Simulation summary

Crystal	Space group	Theory	Remark	Bulk modulus K [GPa]
YC8	No. 191	GGA-PBEsol	-	195
V3W2	R-3m	GGA-PBEsol	-	245
RuMnAs4	No. 10	r²SCAN	doubtful	110
ZnCaPN	No. 129	MACE-MPA-0 (machine-learned potential)	-	78
CdHgSTe	Pmm2	PET-MAD-S 1.6 (machine-learned potential)	-	47
SnPdAg	No. 166	PET-OMAD-S (machine-learned potential)	-	82
AgK2OI	No. 123	SevenNet-l3i5 (machine-learned potential)	-	22
Al7Ir	No. 47	GGA-PBEsol	-	115